- TlHfSe2Cl (001) (space group P21/m), film thickness 8.5 Å: r2SCAN surface energy 0.10 J/m2
- CuSiAsS (space group R3m), (11-20) surface, 3.8 Å film: r2SCAN calculated band gap 1.47 eV
- Sc4C2SbTe (11-20) (space group P-6m2), film thickness 3.4 Å: TM work function 3.16 eV
- NbNiAl2 (space group P4/mmm): PBEsol lowest optical phonon at the zone centre (negative if imaginary) 147.5 cm⁻¹
- HfZrTiS4Se2 (space group Cm): LDA (remark: doubtful: it includes the strain energy of another functional's geometry) energy of mixing from Hf2TiS4Se2 and Zr2TiS4Se2 in the Cm structure -1.264 meV/atom
- CoNi7Si2Ge2 (space group Pm), Ga_{Si} (next to 10 Ni), 1/4 substitution: r2SCAN density of states within about 0.4 eV of the Fermi level 0.461 states/eV per atom
- V3Pd6CuAg2 (space group Cmmm): PBEsol volume 14.2 Å³/atom
- NbAu2 (space group P6/mmm), Li substituting for Nb, 1 in 9: r2SCAN lattice constant a 4.660 Å, lattice constant c 2.748 Å, mean distance from the doped site to its 14 nearest neighbours 2.994 Å, change in volume per atom 0.100 %
- Ba3Mn2WO9 (space group P-3m1), neutral Li interstitial, 30-atom cell: HSE06 calculated gap between filled and empty levels 0.000 eV, net spin moment of the cell 17 μB, largest spin moment on one atom 4.167 μB
- Fe2CoNi3 (space group P-3m1): PBEsol lowest optical phonon at the zone centre (negative if imaginary) 76.20 cm⁻¹
- Li2GeS3 (space group Imm2): r2SCAN onset of strong absorption (10 per μm) 3.863 eV, reflectance at 589 nm 16.85 %, refractive index at 589 nm 2.390, extinction coefficient at 589 nm 0.067, refractive index at 193 nm 2.373, extinction coefficient at 193 nm 1.557
- ordered W0.5Mo0.5Ru2Ir (space group Amm2), Ru_{Ir} (q = 0), 32-atom simulation cell, with respect to the elemental phases: PET-OMat-S (machine-learned potential) defect formation energy 0.56 eV